Computed values

We ran r²SCAN+rVV10 shifted to the HSE06 gap on Ag2Hg3US6 (space group C2/m) and found that its computed onset energy in excess of the band gap Eg is 0.16 eV, its direct optical absorption onset E_onset at 10 μm⁻¹ is 1.76 eV, its α_direct at λ = 589 nm is 31 per μm and its ideal solar conversion efficiency of a 0.5 micron thick PV cell without phonon-assisted absorption is 28.7 %.

When GdNb2O6 (space group P-1) is calculated with r²SCAN shifted to the HSE06 gap, the computed onset energy in excess of the band gap Eg is 0.03 eV, the direct optical absorption onset E_onset at 10 μm⁻¹ is 1.53 eV, the α_direct at λ = 589 nm is 15 per μm and the ideal solar conversion efficiency of a 0.5 micron thick PV cell without phonon-assisted absorption is 30.6 %.